{"formula": "single antimony adatom at a close-packed step of Al(100)", "xc": "r2SCAN+rVV10", "nearest-neighbour distance to Al at the foot of the step [Å]": 2.80, "absolute value of the Hirshfeld magnetic moment at the step's foot [μB]": 0.00}
{"formula": "hydroxylated monoclinic-phase ZrO2 (-111), bridging OH site density 4.5 per nm²", "case": "reaction O-H* + SiH2Cl2 → O-SiH2Cl* + HCl (first ligand exchange), 1.33 nm² cell", "xc": "r2SCAN+rVV10", "remark": "this method missed its lab check on barriers; a higher saddle may lie on the way; the saddle covers only part of the step", "ΔE‡ (from the adsorbed state) [eV]": 0.62, "ETS − E(separated reactants) [eV]": -1.23, "overall barrier height, largest energy difference between any state and a later, higher one, counting desorption [eV]": 1.58}
{"formula": "amorphous HfO2 on amorphous InGa3Zn2O8", "case": "Hf atom (bonded to 6 O at 2.04 to 2.21 Å; 4.6 Å from the defect's centre; 0.1 Å into the amorphous InGa3Zn2O8 from the interface) at an O vacancy with added N (charge +5; 0.3 Å into the amorphous InGa3Zn2O8 from the interface) in a stack", "xc": "r2SCAN ΔSCF on HSE06 geometries", "remark": "atoms' shifts narrowly missed their lab check; one small model of the interface; includes a wider rearrangement of the stack; atoms move off their sites; the frozen core made Hf's shifts 21% too large in test molecules; includes this model's interface dipole", "Hf 4f CLS vs. mean BE inside defect-free a-HfO2 [eV]": 0.62}
{"formula": "bare Ru(0001)", "case": "reaction TiCl3* → TiCl2* + Cl* (further dissociation; following TiCl4 → TiCl3* + Cl*; the grafted Ti is bonded to three Ru of the surface), 1.01 nm² cell", "xc": "rev-vdW-DF2//r2SCAN+rVV10", "remark": "not checked against measurements; a higher saddle may lie on the way; the forward barrier counts from a state in which a bond has already changed; the saddle covers only a later part of the step; the starting surface has a lower form", "activation energy from the start of the reaction path [eV]": 0.12}
{"formula": "the reaction CHCHCCHCHCHC* → CCHCHCHC* + C2H2* on Rh(100)", "xc": "harmonic transition-state theory on rev-vdW-DF2", "remark": "this method missed its lab check on barriers", "log10 of the forward rate constant in s⁻¹ at 200 °C": 1.5, "log10 of the forward rate constant in s⁻¹ at 300 °C": 3.5, "log10 of the forward rate constant in s⁻¹ at 400 °C": 5.0, "log10(k_rev/s⁻¹) at 300 °C, per site at unit coverages": 0.7}
{"formula": "TaN", "sg": "#187", "case": "dissolved Li, rich limits set by the pure elements or spontaneous vacancies, ignoring other compounds", "xc": "PBEsol on r2SCAN geometries", "remark": "not checked against measurements; a structure wasn't relaxed in its final electronic state", "activation energy for interstitial diffusion at equilibrium under Ta-rich conditions, referenced to the most stable site [eV]": 6.33, "activation energy for interstitial diffusion at equilibrium under N-rich conditions, referenced to the most stable site [eV]": 9.00}
{"formula": "reactant complex (RC) for the insertion reaction RhH(CO)4 + SiHCl → Rh(SiH2Cl)(CO)4 in the gas phase", "case": "singlet", "xc": "ωB97X-D3(BJ)", "Rh-H bond length (bond that breaks during the reaction) [Å]": 1.57, "Mayer bond order (MBO) of the Rh–H bond cleaved during the reaction": 0.81, "d(Rh–Si) for the bond formed by the reaction [Å]": 2.78, "Rh-Si MBO (bond formed on reaction)": 0.37, "d(Si–H) for the bond formed by the reaction [Å]": 3.08, "Si-H MBO (bond formed on reaction)": 0.00}
{"formula": "2-electron reduction of [GeF(OH)3(H2O)] to [GeOF(OH)]²⁻ in water with release of 2 H2O", "xc": "DLPNO-CCSD(T)/CBS//B3LYP-D4 plus ωB97M-V/SMD solvation with no outer waters and a literature proton hydration energy", "remark": "the same calculation in ωB97M-V/SMD missed its lab check; the method's mean absolute error on like measurements is 0.29 V", "standard redox potential (vs. SHE) [V]": -1.07}
{"formula": "the reaction Ti(CH2)(CH3)Cp2* → Ti(CH3)Cp2* + CH2* on N/Ti-terminated TiN(100)", "xc": "rev-vdW-DF2", "remark": "the barrier may be too low, as DFT didn't follow the whole path", "Ti-C bond length in the transition state (breaking bond) [Å]": 3.69, "imaginary frequency of the transition state (magnitude, rigid slab) [cm^-1]": 43, "net QTAIM charge on the adsorbate in the transition state [e]": -0.79, "zero-point energy contribution to the forward activation barrier [eV]": -0.08}
{"formula": "alpha-quartz GeO2", "case": "Al–N complex (Al_Ge–N_O), charge 0, spin 1, about C1 symmetry, nucleus: Al with 3 O at 1.70 to 1.71 Å and 1 N at 1.97 Å, part of the defect, 1.97 Å from the atom with the most spin", "xc": "HSE06", "remark": "the isotropic part lacks core polarization", "a_iso(²⁷Al) [MHz]": -13.3, "²⁷Al anisotropic hyperfine constant b (A∥ = a + 2b) [MHz]": 1.31}
{"formula": "hydroxylated monoclinic HfO2(-111), with 2.3 terminal OH and 2.3 bridging OH per nm²", "case": "C atom (bonded to 3 H and N; one of 6 alike) of intact adsorbed Al(NMe2)3, coverage 0.76 per nm²", "xc": "PBEsol ΔSCF on r2SCAN+rVV10 geometries", "remark": "not checked against measurements", "C 1s CLS (reference: C bonded to 3 H and N in gas-phase Al(N(CH3)2)3) [eV]": -1.37}
{"formula": "atom of hydrogen bound to the silicon-terminated (110) face of Mo3Si already covered with 11.1 carbon atoms per square nanometer", "case": "1.35 nm² cell", "xc": "rev-vdW-DF2", "remark": "the surface itself rearranges; the layer rearranges into a lower form than its reference; may include a further rebuilding of the surface", "net adsorbate charge (Bader partitioning of the electron density) [e]": -0.63, "work function change upon adsorption, ΔΦ [eV]": 0.07, "highest unscaled harmonic adsorbate frequency ω_max [cm^-1]": 2051}
{"formula": "amorphous indium-zinc oxide (1:2 In:Zn)", "case": "O atom (bonded to 1 In and 3 Zn; 3.31 Å from the defect) at an O vacancy holding one H (charge +1; as H on metal; the missing O was bonded to 2 In and 2 Zn; nearest metals Zn at 2.0 Å, In at 2.1 Å, Zn at 2.1 Å, In at 2.5 Å and Zn at 2.9 Å)", "xc": "r2SCAN", "remark": "not checked against measurements; a learned potential made the glass; without the cell's charged background, about 0.2 eV higher per unit of positive charge; with the core hole its sign may differ", "O 1s BE shift (initial state only) vs. mean O BE of the defect-free film [eV]": -0.23, "O 1s binding energy shift without final-state effects, relative to the same atom in the absence of the defect [eV]": -0.16}
{"formula": "metal–ligand bond scission on Ir(211) (Ir(cyclo[C(CHCH3)CHCHCHCH])(cod)* → Ir(cod)* + cyclo[C(CHCH3)CHCHCHCH]*)", "case": "cod: 1,5-cyclooctadiene", "xc": "rev-vdW-DF2", "imaginary frequency of the transition state (magnitude, rigid slab) [cm^-1]": 59, "net QTAIM charge on the adsorbate in the transition state [e]": -0.35, "zero-point energy contribution to the forward activation barrier [eV]": -0.01}
{"formula": "amorphous In-Ga-Zn oxide (In:Ga:Zn = 4:1:1)", "case": "Ga atom (bonded to 4 O; 2.72 Å from the defect) at interstitial H (charge +1; as a hydroxyl; nearest metals Ga at 2.7 Å, Ga at 2.7 Å, In at 2.8 Å, In at 2.8 Å and In at 3.0 Å)", "xc": "HSE06 on r2SCAN geometries", "remark": "such values missed their lab check; a learned potential made the glass", "⁷¹Ga quadrupole coupling constant (C_Q) [MHz]": 16.7}
{"formula": "bare Mo(110)", "case": "C atom (bonded to 3 H and C; one of 2 alike) of intact adsorbed SiMe3(NEt2), coverage 0.89 per nm²", "xc": "PBEsol ΔSCF on r2SCAN+rVV10 geometries", "remark": "not checked against measurements; the hole is probably overscreened in this small cell; a charge-transfer final state, so the main line may lie higher", "core-level C 1s binding-energy shift (relative to C bonded to 3 H and C in gaseous SiMe3(NEt2), after adding the adsorbate-free surface's work function) [eV]": -0.04}
{"formula": "non-crystalline In–Ga–Zn oxide with [In]:[Ga]:[Zn] = 5:1:6", "case": "Zn atom (neighbours O at 1.93, 1.97 and 2.04 Å; H at 1.71 Å; nearest metal Zn at 2.93 Å; 1.71 Å from the defect) at an O vacancy holding one H (charge -1; as H on metal; the missing O was bonded to 4 Zn; nearest metals Zn at 1.8 Å, Zn at 1.9 Å, Zn at 2.1 Å, Zn at 2.1 Å and Ga at 3.5 Å)", "xc": "LAK ΔSCF on r2SCAN geometries", "remark": "not checked against measurements; a learned potential made the glass; it may ionize in a larger cell; metals trap two of the electrons, and in HSE06 such forms are almost never as stable as charge +1; without the cell's charged background, about 0.2 eV higher per unit of positive charge", "Zn 2p core-level shift (CLS) from the mean Zn binding energy in the pristine film [eV]": 0.13}
{"formula": "Si(111), with one OH on each top Si atom, after replacing 7.8 OH per nm² by Cl", "case": "removal of one surface atom as SiCl(g), 1.15 nm² cell", "xc": "r2SCAN+rVV10", "remark": "not checked against measurements; an upper bound", "minimum removal energy over the sites sampled, any ligands coming from the surface [eV]": 6.27}
{"formula": "amorphous HfF4", "case": "ligand transfer F* + Al(C2H5)3 → C2H5* + AlF(C2H5)2, which hands C2H5 to a top Hf atom (originally bonded to 6 F), 1.39 nm² cell", "xc": "HSE06-D3(BJ)//r2SCAN+rVV10", "remark": "not checked against measurements; one site of one small amorphous model", "adsorption energy before reaction (negative if bound) [eV]": -1.44, "ΔE_rxn (separated reactants → separated products) [eV]": 0.14, "energy of the adsorbed product state with respect to the separated reactants [eV]": -1.85, "E_des of the gaseous product [eV]": 1.99}
{"formula": "Mo3Al", "sg": "#223", "case": "free-standing 0.97 nm diameter [100] nanowire, 24 atoms per repeat, as Al6Mo18", "xc": "r2SCAN", "remark": "not checked against measurements; magnetic here, unlike the bulk, perhaps spuriously", "per-atom excess energy E_exc vs. bulk (0 K) [eV per atom]": 1.242, "excess energy per unit nominal surface area at 0 K [J/m²]": 3.17}
{"formula": "the reaction ZrHCl3* + H* → ZrCl3* + H2* on Al-terminated D023-ZrAl3(110)", "xc": "harmonic transition-state theory on optB88-vdW//rev-vdW-DF2", "remark": "the same calculation in rev-vdW-DF2 missed its lab check on barriers; a stray imaginary mode, so a lower structure may lie near; no saddle was found on the path", "log₁₀(k1/s⁻¹), forward step, per site with θ = 1 for each adsorbed reactant, T = 200 °C": 5.7, "log₁₀(k1/s⁻¹), forward step, per site with θ = 1 for each adsorbed reactant, T = 300 °C": 7.8, "log₁₀(k1/s⁻¹), forward step, per site with θ = 1 for each adsorbed reactant, T = 400 °C": 9.4}
{"formula": "the reaction Ti(CH3)2Cp2(g) + SiCl4(g) → TiSi(s) + 6 C2H2(g) + 4 HCl(g)", "xc": "rev-vdW-DF2", "remark": "this method missed its lab check, putting depositions too far uphill", "reaction energy (electronic) [eV]": 16.97, "reaction free energy ΔG(T = 200 °C, pi = 1 bar for each gas) [eV]": 10.09, "reaction free energy ΔG(T = 300 °C, pi = 1 bar for each gas) [eV]": 8.84, "reaction free energy ΔG(T = 400 °C, pi = 1 bar for each gas) [eV]": 7.58}
{"formula": "non-crystalline In–Ga–Zn oxide with [In]:[Ga]:[Zn] = 1:4:1", "case": "O atom (bonded to 1 In, 2 Ga and 1 Zn; 3.20 Å from the defect) at interstitial H (charge -1; as a hydroxyl; nearest metals Ga at 2.5 Å, Ga at 2.6 Å, In at 2.8 Å, Ga at 2.8 Å and Ga at 3.6 Å)", "xc": "LAK on r2SCAN geometries", "remark": "such values missed their lab check; a learned potential made the glass; metals trap two of the electrons, and in HSE06 such forms are almost never as stable as charge +1", "C_Q(¹⁷O) [MHz]": -1.89}
{"formula": "SiCl4 on Si-terminated NiSi2(111) with a preadsorbed CO density of 7.8 × 10¹⁴ cm⁻²", "case": "1.15 nm² cell", "xc": "rev-vdW-DF2", "remark": "this method missed its lab check on clean surfaces; an adsorbed state may be short-lived; the layer has a lower arrangement that the search missed; the layer is metastable", "adsorption energy E_ads (negative = bound) [eV]": -0.48, "ΔE_ads relative to the clean surface (positive = weaker adsorption) [eV]": -0.08}
{"formula": "β-ZrF4(100) plus one ZrF4 formula unit", "case": "reaction Zr* + 4 F* + 4 CH3OH(g) → Zr(OCH3)4(g) + 4 HF(g) at the added Zr atom (originally bonded to 6 F), 1.54 nm² cell", "xc": "HSE06-D3(BJ)//r2SCAN+rVV10", "remark": "r2SCAN+rVV10 missed its lab check on which materials etch", "overall energy of reaction per atom etched [eV]": 3.37}
{"formula": "SiO2(101) (α-cristobalite, 4.9 single silanols/nm²)", "case": "band of the torsion of OH bonded to Si (the higher in wavenumber of 2 such; one mode per cell) at the reacting site after the step Hf-O-H* + GaMe3 → Hf-O-GaMe2* + CH4 (earlier: HfCl4 binds at O-H and loses Cl as HCl, then H2O replaces the grafted group's Cl with OH, releasing HCl (three times)), 1.6 nm² cell", "xc": "PBEsol", "remark": "not checked against measurements; the product may have lower forms", "infrared intensity per cell for polarization perpendicular to the surface [km/mol]": 1.4}
{"formula": "non-crystalline In–Ga–Zn oxide with [In]:[Ga]:[Zn] = 5:1:3", "case": "Ga atom (bonded to 4 O; 2.84 Å from the defect) at interstitial H (charge +1; as a hydroxyl; nearest metals Ga at 2.3 Å, In at 2.5 Å, Ga at 2.8 Å, In at 2.9 Å and Zn at 3.0 Å)", "xc": "r2SCAN", "remark": "such values missed their lab check; a learned potential made the glass; includes a lasting rearrangement of the glass", "⁷¹Ga quadrupole coupling constant (C_Q) [MHz]": 17.1, "EFG asymmetry parameter η": 0.81}
{"formula": "amorphous gallium-zinc oxide (5:1 Ga:Zn)", "case": "H atom (neighbours Ga at 1.68 Å (which has 4 O), Zn at 1.76 Å (4 O); nearest O at 2.43 and 2.51 Å) at an O vacancy with one H 2.3 Å away (charge 0; as H on metal; the missing O was bonded to 3 Ga; the metals nearest to the vacant site are Ga at 1.8 Å, Ga at 2.0 Å, Ga at 2.2 Å, Ga at 3.1 Å and Zn at 3.4 Å)", "xc": "r2SCAN", "remark": "not checked against measurements; a learned potential made the glass; this form is never the stable one in HSE06", "isotropic part of the ¹H hyperfine tensor [MHz]": 52.3, "¹H hyperfine interaction along the principal axis of weakest coupling [MHz]": 50.1, "A_mid(¹H) (hyperfine principal value of intermediate magnitude) [MHz]": 50.6, "largest-magnitude eigenvalue of the ¹H hyperfine matrix [MHz]": 56.2}
{"formula": "θ-Al2O3", "case": "N–N complex (N_O–N_O), in its lowest form at each charge", "xc": "DD-r2SCAN", "remark": "not checked against measurements", "V_rel (q = +2, EF = VBM) [Å³]": 6.7, "charge-state +2 relaxation volume, Fermi level pinned to the conduction band edge [Å³]": 21.2, "sensitivity of the defect formation energy to biaxial tensile strain in the (001) plane, charge state +2, electron chemical potential at the VBM [meV/%]": -84, "formation energy change per unit tensile strain under [100] uniaxial stress, q = +2, EF at the valence band maximum [meV/%]": 60}
{"formula": "earliest transition state on the aqueous H2O2 oxidation path of the Ge-Si bond of the SiGe cluster GeH2(SiH3)-SiH3", "case": "6 further explicit waters, etchant at 1 mol/L, multistep oxidation; at this point: Si-O forms", "xc": "B3LYP-D4/C-PCM", "distance between the central Ge and the leaving Si [Å]": 2.393, "imaginary frequency (absolute value) [cm^-1]": 52}
{"formula": "a (001) superlattice of perovskite SrTiO3 and SrHfO3", "case": "1 and 3 cation planes in turn, stress-free", "xc": "LDA", "remark": "not checked against measurements", "energy with respect to 0.25 SrTiO3 + 0.75 SrHfO3 in their perovskite phases [meV per formula unit]": 50.1}
{"formula": "bare bixbyite Y2O3(111)", "case": "surface Y atom (bonded to 5 O, and to O of the adsorbate; 1.2 Å below the adsorbate-free surface's top heavy atom; one of 2 alike) beside intact adsorbed HCOOH, coverage 0.52 per nm²", "xc": "PBEsol ΔSCF on r2SCAN+rVV10 geometries", "remark": "its lab check passed, but had no case like this; at best metastable, as a reacted form is lower; less sure for a transition metal in a compound", "Y 3d5/2 BE shift from the substrate signal [eV]": 0.18}